Simulation summary

| formula | space group | case | theory | result |
|---|---|---|---|---|
| ScAl₂Si | I4/mmm | - | DFT (PBEsol) | DOS near EF (about ±0.2 eV) 0.297 states/eV per atom; average Fermi velocity 7.403 10⁵ m/s; polycrystalline shear modulus in the Voigt-Reuss-Hill approximation 73.79 GPa; E_Hill 176.5 GPa; single-crystal elastic constant C11 173.9 GPa; single-crystal elastic constant C12 101.8 GPa |
| Zr₄GaC₂S | P6̄m2 | - | SevenNet-0 (machine-learned potential) | polycrystalline shear modulus in the Voigt-Reuss-Hill approximation 53.02 GPa; E_Hill 140.4 GPa; single-crystal elastic constant C11 195.4 GPa; single-crystal elastic constant C12 88.08 GPa; single-crystal elastic constant C13 105.0 GPa; single-crystal elastic constant C33 216.8 GPa |
| PbSr₃S₄ | P4/mmm | on the lattice of BaSr3S4 | DFT (r2SCAN) | theoretical Eg 1.83 eV |
| Al2PSb | R3m | at 3 GPa | DFT (r2SCAN) | lowest optical phonon frequency at Γ (imaginary shown as negative) 74.89 cm-1; mean κ_lat (T = 300 K) 42.07 W/(m K); κph(300 K) perpendicular to the c axis 46.38 W/(m K); lattice thermal conductivity parallel to c (300 K) 33.47 W/(m K); Tr(κL)/3 at 300 K with zero isotopic mass variance 43.12 W/(m K) |
| MgBeZn₂Te₄ | P3m1 | - | DFT (r2SCAN) | lowest optical phonon frequency at Γ (imaginary shown as negative) 33.91 cm-1; mean electronic dielectric constant ε∞ 6.721; mean long-wavelength refractive index 2.592; birefringence Δn (ne − no) 0.004 |
| VSn | Cmmm | - | HSEsol | DOS near EF (about ±0.4 eV) 0.470 states/eV per atom |
| LuTi₂Al₂Ga₂ | Imm2 | - | OFR2 | heat of formation -0.49 eV/atom |
| CdZn₄Se₃Te₂ | Imm2 | - | PET-OMat-S (machine-learned potential) | polycrystalline shear modulus in the Voigt-Reuss-Hill approximation 21.89 GPa; E_Hill 56.87 GPa; Poisson's ratio (Voigt–Reuss–Hill average) 0.299; polycrystalline longitudinal sound velocity 3.797 km s⁻¹; vt (polycrystal) 2.033 km s⁻¹; ΘD (elastic) 224.9 K |